DFT results

According to r2SCAN+SOC, ordered IrSbTe0.25Se0.75 [R3] (remark: doubtful: it includes the strain energy of another functional's geometry) has an E_f of -0.49 eV per atom.
At the DFT (r2SCAN) level, ordered TiPtAuIn0.5Al0.5 [P-4m2] shows an E_f of -0.66 eV per atom.
According to r2SCAN+D3(BJ), Ag4Si [I-42m] has an E_f of 0.11 eV per atom.
At the DFT-LDA level, In4GaP4Bi [Imm2] shows an E_f of -0.14 eV per atom.
At the DFT (r2SCAN) level, Pb5Si2C [P3m1] shows an E_f of 0.56 eV per atom.
According to DFT (PBEsol), DyFe2O6 [P-31m] has an E_f of -1.92 eV per atom.
According to RPA@PBEsol, MnNi7 [Fm-3m] (remark: doubtful: it includes the strain energy of another functional's geometry) has an E_f of -0.08 eV per atom.
At the RPA@r2SCAN level, AlBiO4 [Cmmm] shows an E_f of -1.86 eV per atom.
At the DFT (PBEsol) level, CoCu5 [Cmmm] shows an E_f of 0.12 eV per atom.
According to r2SCAN+SOC, Zr2GaP [Cmcm] (remark: doubtful: it includes the strain energy of another functional's geometry) has an E_f of -1.15 eV per atom.
According to TM, ZrPt2Cu [I4/mmm] has an E_f of -0.80 eV per atom.
According to DFT (r2SCAN), Nb2Ta2CN3 [Pm] has an E_f of -1.10 eV per atom.